Computed values

Formula & Symmetry & Case & Method & Remark & Result \\
\hline
Sr2CaPBi & P4/mmm & - & PBEsol & - & E_form -0.9 eV atom⁻¹ \\
B20 CoGe & P2_13 & -3.6% biaxial strain parallel to (001), zero out-of-plane strain & PBEsol & - & total energy per atom referenced to zero strain 49.12 meV atom⁻¹; average in-plane stress (tensile positive) -19.96 GPa \\
lithium copper fluoride Li3CuF6 & R3 & - & r2SCAN & - & calculated density 3.491 g cm⁻³; avg. NN distance rNN 1.907 Å; a-axis length 4.926 Å; unit-cell parameter c 13.47 Å; average Cu-site bond length (6 nearest neighbors) 1.896 Å \\
Zr2N2Te & P6_3/mmc & - & r2SCAN & - & a-axis length 3.706 Å; unit-cell parameter c 14.09 Å; calculated density 6.698 g cm⁻³; avg. NN distance rNN 2.349 Å; shortest interatomic distance involving Zr 2.161 Å \\
chromium tin tantalum oxide CrSn2TaO8 & Immm & - & HSE06 & - & magnetic moment 0.2 μB per atom \\
Rh7Co & Fm-3m & - & WC & not the ground state & magnetic moment 0.4 μB per atom \\
RbAu2PSe4 & I222 & - & PET-MAD-S 1.6 (machine-learned potential) & - & frequency of the lowest Γ-point optical mode (negative values denote imaginary frequencies) 12.75 cm-1 \\
C8H6N2O2S4 & P-1 & P = 3 GPa & HSEsol & - & effective mass of electrons 0.68 m_e \\
C10H8N6 & P2_1 & P = 0.5 GPa & HISS & - & computed band gap 5.2 eV \\
Pd2CuPb intermetallic & Pmmn & - & r2SCAN & - & volume per atom 16 Å³/atom \\
NiIn4 intermetallic & Im-3m & - & r2SCAN & - & volume per atom 23 Å³/atom \\
Ta5Ru & C2/m & -1.5% biaxial strain in the (001) plane & r2SCAN & - & density of states N(E) averaged over approximately EF ± 0.2 eV 0.696 states/eV per atom; total energy per atom referenced to zero strain 9.117 meV atom⁻¹; average in-plane stress (tensile positive) -5.522 GPa \\
Fe6IrGa intermetallic & R-3m & - & PBEsol & - & volume per atom 12 Å³/atom \\
SrPtNi4 intermetallic & P-6m2 & - & r2SCAN & - & volume per atom 15 Å³/atom \\
Hg2Sn2SeTe3 & C2/m & - & SCAN & doubtful: it includes the strain energy of another functional's geometry & E_form -0.2 eV atom⁻¹ \\
nickel vanadium oxide NiVO4 & C2/m & +1.5% uniaxial deformation along [010] & HSE06 & - & max. atomic spin moment ms 0.934 μ_B \\